Crystal & Symmetry & System & Method & Remark & Result \\
\hline
NiCoCaAs2(100) surface & I-4m2 & 6.0 Å film & WC & doubtful & maximum site-projected spin moment 0.001 μ_B \\
Nb2W & P-3m1 & neutral interstitial H (H_i), under +1% of biaxial strain in the (0001) plane ({111} on the underlying cubic axes), 27-atom cell & r²SCAN & - & electronic DOS in a window of about ±0.4 eV centered on the Fermi energy 0.824 states/eV per atom \\
hafnium monosilicide & - & (10-10)-oriented film, about 13 Å thick, with C for the outermost Si & GGA-PBE & - & electronic DOS in a window of about ±0.2 eV centered on the Fermi energy 0.329 states/eV per atom \\
sillimanite (Al2SiO5) & - & substitutional Zn impurity at the Al site (Zn_Al) (6-fold site), 1 in 8 & GGA-PBEsol & - & total magnetization of the cell 0.990 μ_B; maximum site-projected spin moment 0.162 μ_B \\